Computed values

W(110) + (2×1)-O(3-fold hollow) at θ = 1/2, MoO2Cl2 adsorbed, in-plane cell area 1.13 nm² by optB88-vdW//r2SCAN+rVV10 (remark: not checked against measurements; a bond of the adsorbed molecule is much longer than in the gas) -> non-dissociative adsorption energy (negative if bound) -2.03 eV
amorphous HfO2 with 6.7 OH per nm², tris(methylcyclopentadienyl)yttrium adsorbed on a full inhibitor layer of (dimethylamino)trimethylsilane (bound by SiMe3(NMe2) + H* → SiC3H9* + C2H7N; 2.5 per nm²), 1.19 nm² cell by transition-state theory on rev-vdW-DF2//r2SCAN+rVV10 (remark: not checked against measurements; one patch of a glass that a learned potential made; with estimated vibrations) -> activation energy of non-dissociative desorption at 250 °C (Arrhenius) 0.64 eV, lg(k_des/s⁻¹), molecular desorption, T = 150 °C 10.6, lg(k_des/s⁻¹), molecular desorption, T = 250 °C 12.0, lg(k_des/s⁻¹), molecular desorption, T = 350 °C 13.0
a-SiO₂ with a surface OH coverage of 4.1 per nm², reaction O-[C6H15Si]* + HfCl4 → O-HfCl3* + [C6H15Si]Cl at a full inhibitor layer of (tert-butyl)(dimethylamino)dimethylsilane (bound by SiMe2(tBu)(NMe2) + H* → SiC6H15* + C2H7N; 2.1 per nm²), lateral cell area 1.45 nm², under 10 Pa of gas by transition-state theory on r2SCAN+rVV10 (remark: not checked against measurements; one patch of a glass that a learned potential made; the slab has a lower form; with estimated vibrations) -> base-10 logarithm of the per-site net rate in s⁻¹ at 150 °C, assuming no competing reactions -20.1, base-10 logarithm of the per-site net rate in s⁻¹ at 250 °C, assuming no competing reactions -16.4, base-10 logarithm of the per-site net rate in s⁻¹ at 350 °C, assuming no competing reactions -13.9
clean (100)-oriented TiN surface, reaction Ru(tmm)(CO)3 → Ru(tmm)(CO)2* + CO* (Ru(tmm)(CO)3 = tricarbonyl(trimethylenemethane)ruthenium) at a full inhibitor layer of methanesulfonic acid (bound by MeSO3H → CH3SO3* + ½ H2; 5.6 per nm²), less one molecule per cell,, lateral cell area 1.78 nm², under 10 Pa of gas by transition-state theory on r2SCAN+rVV10 (remark: not checked against measurements; its electronic state is in doubt; with estimated vibrations) -> kB T² d ln k/dT for the reaction from the adsorbed state at 250 °C 1.82 eV, log10 of the first-order pre-exponential factor for reaction of the adsorbed species in s⁻¹ at 250 °C 11.3, decadic logarithm of the rate coefficient in s⁻¹ for reaction out of the adsorbed state at 250 °C -6.2, log10 of the backward rate constant (s⁻¹) at 250 °C 2.3, lg(rf / s⁻¹) per site, reverse reaction excluded, T = 250 °C -12.8